SiO2(0001) (α-quartz, bare, siloxane termination), reaction BCl3 → BCl2* + Cl* (dissociative adsorption), 1.44 nm² supercell by rev-vdW-DF2//r2SCAN+rVV10 (remark: r2SCAN+rVV10 missed its lab check on barriers; may be largely strain) => activation energy Ea measured from the adsorbed state 3.39 eV, ΔETS (vs. separated reactants) 3.08 eV, barrier ΔE‡ to the back reaction 0.40 eV, largest energy rise from any state to any later state along the reaction coordinate 3.39 eV
(110) surface of silicon with every outermost atom terminated by a single fluorine atom, etch step (*Si)(*SiF)2SiF + H2O(g) → (*Si)(*SiF)SiF(OH) + *SiHF (H2O breaking the Si-Si chain bond), 1.25 nm² surface cell by HSE06-D3(BJ)//r2SCAN+rVV10 (remark: r2SCAN+rVV10 missed its lab check on barriers) => Ea (from the adsorbed state) 3.05 eV, ΔETS vs. isolated reactants 2.73 eV, backward activation energy Ea,b 2.77 eV